* hydroxyl-terminated wurtzite ZnO(0001) with bridging OH at a surface density of 5.6 nm⁻², surface Zn atom (bonded to 4 O, and to Cl of the adsorbate; 1.2 Å below the adsorbate-free surface's top heavy atom; one of 2 alike) beside reacted Cl2 (split into Cl (on Zn) and Cl (on O and Zn)), θ = 0.92 nm⁻²: r2SCAN ΔSCF on r2SCAN+rVV10 geometries (remark: its lab check passed, but had no case like this; the slab has an unscreened polarization field; the slab's own field lowers the top's lines by roughly 0.2 eV against the substrate's; its calibration, in a metal, may not carry over; other products may be lower) Zn 2p3/2 binding energy (referenced to the vacuum level of the adsorbate-free surface, calibrated to one measured line) 1024.28 eV